{"formula": "Ga3Al2As5", "sg": "Cm", "case": "(010) surface, 8.1 Å film", "xc": "SevenNet-l3i5 (machine-learned potential)", "specific surface energy [J m⁻²]": 0.60}
{"formula": "α-quartz SiO2", "sg": "P3221", "case": "(0001) surface, 5.5 Å film", "xc": "DFT-r2SCAN", "remark": "doubtful: it includes the strain energy of another functional's geometry", "specific surface energy [J m⁻²]": 2.56, "experiment": "SiO2 (quartz, P3121): mean surface energy 0.78 J/m² (powder)"}
{"formula": "Co2NiSi6", "sg": "Immm", "case": "(100) surface, slab thickness = 3.8 Å", "xc": "DFT-PBE", "specific surface energy [J m⁻²]": 1.51}
{"formula": "NbWGe2Si2", "sg": "Cm", "case": "(010) surface, slab thickness = 6.6 Å", "xc": "rev-vdW-DF2", "remark": "doubtful: it includes the strain energy of another functional's geometry", "specific surface energy [J m⁻²]": 2.37}
{"formula": "Ge2Sb2Te5", "sg": "Cm", "case": "(010) surface, slab thickness = 6.0 Å", "xc": "PET-MAD-S 1.6 (machine-learned potential)", "specific surface energy [J m⁻²]": 0.08}
{"formula": "HfVSi4", "sg": "Amm2", "case": "(010) surface, 7.1 Å film", "xc": "vdW-DF-C09", "remark": "doubtful: it includes the strain energy of another functional's geometry", "specific surface energy [J m⁻²]": 2.09}
{"formula": "marcasite FeTe2", "case": "(010) surface, slab thickness = 12.5 Å", "xc": "DFT-PBE", "remark": "doubtful", "specific surface energy [J m⁻²]": 0.83}
{"formula": "Nb2AsP", "sg": "Imm2", "case": "(010) surface, 3.4 Å film", "xc": "RPBE", "remark": "doubtful: it includes the strain energy of another functional's geometry", "specific surface energy [J m⁻²]": 1.63}
{"formula": "cuprite (Cu2O)", "case": "(111) surface, slab thickness = 9.8 Å", "xc": "DFT-PBE", "remark": "doubtful: it includes the strain energy of another functional's geometry", "specific surface energy [J m⁻²]": 0.71}
{"formula": "rocksalt SnAs", "case": "(110) surface, slab thickness = 10.1 Å", "xc": "DFT-PBEsol", "specific surface energy [J m⁻²]": 0.70}
{"formula": "Cr2Tl", "sg": "I4/mmm", "case": "(100) surface, slab thickness = 6.1 Å", "xc": "DFT-r2SCAN", "remark": "doubtful", "specific surface energy [J m⁻²]": 1.02}
{"formula": "ZnSiO3", "sg": "C2/m", "case": "(100) surface, 17.6 Å film", "xc": "SevenNet-0 (machine-learned potential)", "specific surface energy [J m⁻²]": 1.57}